Simulation summary

- SrSc2S4 (Pnma): r²SCAN ion-clamped dielectric constant 6.46, ε_ion 10.4, refractive index n 2.54, birefringence 0.123, sub-bandgap reflectance 0.190, electronic polarisability 23.4 Å³ per formula unit
- CdBeS2 (Pmc2_1): r²SCAN ion-clamped dielectric constant 5.31, ε_ion 3.46, refractive index n 2.30, birefringence 0.085, sub-bandgap reflectance 0.156, electronic polarisability 10.8 Å³ per formula unit
- Y3FeO6 (Cmc2_1): HSE ion-clamped dielectric constant 3.92, refractive index n 1.98, birefringence 0.049, sub-bandgap reflectance 0.108, electronic polarisability 15.7 Å³ per formula unit
- Zn2Sn2AsP3 (C2): r²SCAN ion-clamped dielectric constant 11.2, ε_ion 2.25, refractive index n 3.34, birefringence 0.044, sub-bandgap reflectance 0.291, electronic polarisability 34.3 Å³ per formula unit
- Na2LiAlH6 (Fm-3m): r²SCAN (remark: has imaginary modes) ion-clamped dielectric constant 3.32, refractive index n 1.82, birefringence 0.000, sub-bandgap reflectance 0.085, electronic polarisability 10.1 Å³ per formula unit, frequency of the highest polar LO mode 1591 cm^-1
- CuNi2AsO6 (R3): HSE ion-clamped dielectric constant 9.86, refractive index n 3.14, birefringence 0.297, sub-bandgap reflectance 0.267, electronic polarisability 17.1 Å³ per formula unit
- BaLaAgSeS2 (Cmcm): HSE ion-clamped dielectric constant 5.60, refractive index n 2.37, birefringence 0.155, sub-bandgap reflectance 0.165, electronic polarisability 23.6 Å³ per formula unit
- Ag2CrS2F (P-3m1): HSE ion-clamped dielectric constant 7.68, refractive index n 2.77, birefringence 0.430, sub-bandgap reflectance 0.221, electronic polarisability 16.2 Å³ per formula unit